Simulation summary

Compound & Symmetry & Method & Formation energy [eV/atom] \\
\hline
NbS₆SnV & P3m1, no. 156 & r²SCAN+D3(BJ) & -0.93 \\